First-principles data

1. a-HfO₂ (6.7 OH/nm²), reaction O-[C6H11]* + MoCl5 → O-MoCl4* + [C6H11]Cl at a full inhibitor layer of 3-hexyne (bound by hexyne + H* → C6H11*; 2.5 per nm²), 1.19 nm² supercell, gas pressure 10 Pa: transition-state theory on HSE06-D3(BJ)//r2SCAN+rVV10 (remark: not checked against measurements; an unconfirmed saddle; one patch of a glass that a learned potential made; the adsorbed precursor is ionized, so this holds only at about one per cell; the separated products may be too high; with estimated vibrations) log10 of the site-normalised net rate (s⁻¹) at 250 °C, parallel reactions not considered -7.7, log10 of the site-normalised net rate (s⁻¹) at 400 °C, parallel reactions not considered -6.1, log10 of the site-normalised net rate (s⁻¹) at 550 °C, parallel reactions not considered -5.1
2. copper [Fm3̄m], (111) cleavage through a layer of substitutional Sn on Cu sites, 4.52 Sn atoms/nm² (1 per 4 primitive surface cells), charge-neutral supercell, cleaved between atomic layers 2.06 Å apart: PBEsol on rescaled r2SCAN geometries (remark: the same calculation in r2SCAN missed its lab check) change in relaxed work of separation per Sn atom (bulk-to-surface segregation energy, negative if embrittling) -1.52 eV, change in relaxed work of separation ΔW_sep/W_sep,0 relative to the pure crystal -33.7 %
3. CaZn₂ [Imma], structure optimized with r2SCAN, axes chosen so that c > b > a: HSE06 + Boltzmann transport with a constant mean free path (remark: the same calculation in r2SCAN missed its lab check; the mean Hall coefficient's sign depends on the scattering that is assumed) ordinary low-field Hall coefficient R_H for B ∥ a at 295 K (negative for electrons) -1.65 ×10⁻¹⁰ m³/C, ordinary R_H (B ∥ b, B → 0, 295 K) -1.38 ×10⁻¹⁰ m³/C, ordinary weak-field Hall coefficient at 295 K with the field along the c axis (negative for electron-like carriers) 1.87 ×10⁻¹⁰ m³/C, direction-averaged initial slope dρ_H/dB of the ordinary Hall resistivity at 295 K (negative if electron-like) -0.384 ×10⁻¹⁰ m³/C
4. β-phase Si₃N₄ (0001) surface with areal densities of 6.0 NH₂/nm² and 6.0 NH/nm², band of the Si-N stretch of NH2 bonded to Si (mixed with the motion of the slab's own bonds; bend of NH bonded to two Si; one mode per cell) at the reacting site after the step N-HfCl3* + NH3 → N-HfCl2(NH2)* + HCl (earlier: HfCl4 binds at N-H and loses Cl as HCl), cell area 1.5 nm²: rev-vdW-DF2 (remark: not checked against measurements; the product may have lower forms) IR intensity per cell from the dynamic dipole normal to the surface 3.7 km/mol
5. zircon-type hafnium silicate, hafnium–oxygen divacancy (VHf–VO), charge -3, spin 1/2, about Cs symmetry, nucleus: Hf with 7 O at 1.97 to 2.28 Å, 3.11 Å from the atom with the most spin: DD-PBE0 on HSE06 geometries local spin population from Voronoi analysis 0.042 electrons
6. a-SiO₂ with 4.1 OH/nm², reaction O-H* + SiH3(NiPr2) → O-SiH3* + HNiPr2 (first ligand exchange), 1.45 nm² surface cell: HSE06-D3(BJ)//r2SCAN+rVV10 (remark: r2SCAN+rVV10 missed its lab check on barriers; one patch of a glass that a learned potential made; the reference surface relaxed to a lower form) activation energy with respect to the adsorbed reactant 0.20 eV, E_TS relative to separated reactants -0.94 eV, reverse barrier from the adsorbed products 0.34 eV, overall energy barrier including desorption (largest rise from any state to a later one) 0.59 eV
7. first transition state in the aqueous oxidation of the Si-H bond of Si(SiH3)3-H (a cluster model of silicon) by ClO⁻, 3 further explicit waters, etchant at 1 mol/L, multistep oxidation; at this point: Si-O forms: ωB97M-V/SMD//B3LYP-D4 Wiberg bond index of the Si–H bond to the leaving group 0.84, IAO net charge q(Si) of the central atom 0.09 e, IAO charge q(H) of the leaving atom -0.20 e, WBI(Si–O, forming) 0.13
8. the gas-phase ion-pair formation e⁻ + 1-C4H8 → CH3CH2CHCH⁺ (rearranged) + H⁻ + e⁻, parent molecule: 1-butene: r2SCAN-D4//ωB97X-D3(BJ) (remark: not checked against measurements) thermochemical onset at 0 K 10.99 eV
9. alpha-gallium nitride, complex formed by a Li-for-Ga substitution and F in an interstitial position (Li_Ga–Fᵢ), energetically preferred configuration in each charge state: HSE06 (remark: not checked against measurements) lowest of the three principal elastic dipole components, charge -2, Fermi level pinned to the VBM (positive = lattice dilation) 8.8 eV, elastic dipole tensor, middle principal component, q = -2, E_F at VBM, positive if the defect expands the lattice 10.9 eV, largest principal value of the elastic dipole tensor in charge state -2 with the Fermi level at the VBM (positive for lattice expansion) 19.2 eV
10. one H2 molecule on free-standing graphene with a single C vacancy: HSE06-D3(BJ) on r2SCAN+rVV10 geometries (remark: r2SCAN+rVV10 missed its lab check on the few such cases measured; the molecule can also react with the sheet) adsorption energy E_ads in the physisorbed state (negative when bound) -0.061 eV
11. CN on Te's site in free-standing monolayer 2H-MoTe2: r2SCAN+rVV10 (remark: a lower bound, as the guest's own compounds aren't counted; not checked against measurements) neutral formation energy, Mo-rich, with C from graphite and N from N₂ gas 2.00 eV, neutral formation energy, Te-rich, with C from graphite and N from N₂ gas 2.33 eV
12. the aqueous reaction H2O2 + Ti(OH)2(OOH)(NHTi(OH)3) → Ti(OH)2(OOH)2 + Ti(OH)3(NH2), undissociated molecules at 1 mol/L in pure water, no explicit solvent: PBE0-D3(BJ)/SMD//B3LYP-D4 (remark: checked against only a few measurements) ΔG of reaction (25 °C) -47.6 kJ/mol
13. gas-phase dissociative ionization e⁻ + InF3(py) → InF2(py)⁺ + F + 2 e⁻, py: pyridine: PBE0-D3(BJ)//ωB97X-D3(BJ) (remark: not checked against measurements) thermochemical onset at 0 K 11.52 eV
14. gaseous B(OH)3, name: trihydroxyborane: ωB97M-V//ωB97X-D3(BJ) positive-ion energy change on relaxing from the neutral's geometry -0.53 eV
15. bond-breaking step that turns adsorbed CH₃CH₂CHC into adsorbed CH₃CHCHC plus hydrogen adatom on Co/Si-terminated CoSi(100): r2SCAN+rVV10//rev-vdW-DF2 (remark: not checked against measurements; the slab's lower magnetic state isn't used) surface reaction energy ΔE, each adsorbate in its own cell 0.06 eV
16. SiO₂ on (111) silicon, Si atom (bonded to 3 O at 1.60 to 1.64 Å and 1 Si at 2.38 Å; 1.3 Å from the defect's centre; 2.2 Å into the amorphous SiO2 from the interface) at an O vacancy (charge 0; 2.2 Å into the amorphous SiO2 from the interface) in a stack: r2SCAN ΔSCF on HSE06 geometries (remark: atoms' shifts narrowly missed their lab check; one small model of the interface; the frozen core made Si's shifts 12% too large in test molecules; includes this model's interface dipole) Si 2p binding energy minus its mean over interior atoms of the silicon without the defect 2.73 eV
17. cobalt disilicide (2 1 0) surface [Fm3̄m], outer planes as cut: Co/Si2/Co/Si2 at depths of 0.0/0.6/1.2/1.8 Å: RPBE//rev-vdW-DF2 (remark: not checked against measurements) WF 4.24 eV; vs measured: CoSi2 (Fm-3m): work function = 4.4 eV (approximate mid-value of reported values)
18. gas-phase dissociative electron attachment e⁻ + PhNMe2 → C8H10N (SMILES [CH2]N(C)c1ccccc1) + H⁻, parent molecule: N,N-dimethylaniline: PBE0-D3(BJ)//ωB97X-D3(BJ) (remark: not checked against measurements) thermochemical onset at 0 K 3.08 eV
19. amorphous oxide with a metal composition of In:Ga:Zn = 2:2:1, Ga atom (neighbours O at 1.80, 1.91, 2.02, 2.03 and 2.04 Å; nearest metal Ga at 2.82 Å; 3.0 Å from the defect) at interstitial H (charge 0; as H on metal; nearest metals Zn at 2.0 Å, Zn at 2.1 Å, Ga at 2.8 Å, Zn at 2.9 Å and Ga at 3.0 Å): HSE06 on r2SCAN geometries (remark: a learned potential made the glass; this method's Ga and In couplings were 30 to 70% too small in two measured radicals; the isotropic part lacks core polarization; this form is never the stable one in HSE06) isotropic average Tr(A)/3 of the ⁶⁹Ga hyperfine tensor -21.2 MHz, smallest-magnitude principal value of the ⁶⁹Ga hyperfine tensor -20.1 MHz, intermediate-magnitude principal value of the ⁶⁹Ga hyperfine tensor -21.4 MHz, largest-magnitude principal value of the ⁶⁹Ga hyperfine tensor -22.0 MHz
20. amorphous Al2O3 with 7.2 OH per nm², reaction [C4H9O3P]H* + Ru(EtCp)2 → [C4H9O3P]Ru(EtCp)* + EtCpH (Ru(EtCp)2 = bis(ethylcyclopentadienyl)ruthenium) at a full inhibitor layer of butylphosphonic acid (bound by BuPO3H2 + OH* → PC4H10O3* + H2O; 5.4 per nm²), 1.11 nm² cell: r2SCAN+rVV10 (remark: not checked against measurements; an unconfirmed saddle; one patch of a glass that a learned potential made; the reference layer relaxed to a lower form; the slab has a lower form) E_TS relative to the separated reactants 2.90 eV, energy barrier with respect to the adsorbed state 3.63 eV
21. amorphous oxide with a metal composition of In:Ga:Zn = 2:1:3, In atom (neighbours O at 2.11, 2.15, 2.16 and 2.22 Å; nearest metal In at 3.02 Å; 3.68 Å from the defect) with the most spin in its sphere at an O vacancy holding one H (charge 0; as H on metal; the missing O was bonded to 3 In and 1 Zn; nearest metals In at 2.0 Å, In at 2.1 Å, Zn at 2.4 Å, Zn at 3.2 Å and Zn at 3.2 Å): r2SCAN (remark: a learned potential made the glass; it may ionize in a larger cell; this form is never the stable one in HSE06) integrated s spin density within the atom's PAW sphere 0.092 electrons, l = 1 projected spin population in the atom's PAW augmentation sphere 0.043 electrons, net spin of d character in the atom's projector augmented-wave sphere 0.006 electrons
22. CaSi [Cmcm], C on Si's site: RPBE + defect scattering theory (remark: not checked against measurements) orientationally averaged specific residual resistivity (dilute limit) 13.0 μΩ cm per at.%
23. polar orthorhombic (Pca21) Hf0.5Zr0.5O2 with Dy on 6.25% of the cation sites and compensating vacancies on 1.56% of the O sites, stress-free, one quasi-random Hf15Zr15Dy2O63 cell: LDA (remark: not checked against measurements) lattice parameter a 5.209 Å, unit-cell dimension along the b axis 5.013 Å, lattice constant c 5.043 Å
24. gaseous ZnCl(OMe), name: chloro(methoxo)zinc: PBE0-D3(BJ)//ωB97X-D3(BJ) (remark: not checked against measurements) IP_vert 9.93 eV, adiabatic ionization potential 9.59 eV, EA_ad 0.82 eV, anion VDE 2.13 eV